trigonal Ge2K2O7PbSr (space group P3) | MACE-MPA-0 (machine-learned potential) (remark: doubtful: the cell and its end members may not have kept one structure) | excess enthalpy over a mechanical mixture of P-3 K2Pb2Ge2O7 and P-3 K2Sr2Ge2O7 -7.763 meV/atom